crystal	space group	case	theory	result
TiNbSe2Te2	#156	-	rev-vdW-DF2	ρ 6.206 g/cm³; nearest-neighbor distance averaged over all atoms 2.656 angstrom; unit cell dimension a 3.577 angstrom; unit-cell edge length c 13.38 angstrom; mean bond length between the Nb site and its 6 nearest neighbours 2.712 angstrom
Pb2CGe	#156	-	DFT-PBE	ρ 7.983 g/cm³; nearest-neighbor distance averaged over all atoms 2.483 angstrom; unit cell dimension a 4.119 angstrom; unit-cell edge length c 14.13 angstrom
Sr2ZrNbO6	P4/mmm	started as P4mm	DFT-r2SCAN	ρ 5.503 g/cm³; nearest-neighbor distance averaged over all atoms 2.202 angstrom; unit cell dimension a 4.093 angstrom; unit-cell edge length c 8.201 angstrom; smallest separation between any niobium atom and another atom 2.007 angstrom
RuMo	#187	-	DFT-PBE	ρ 11.07 g/cm³; nearest-neighbor distance averaged over all atoms 2.739 angstrom; unit cell dimension a 2.770 angstrom; unit-cell edge length c 4.447 angstrom; smallest separation between any ruthenium atom and another atom 2.739 angstrom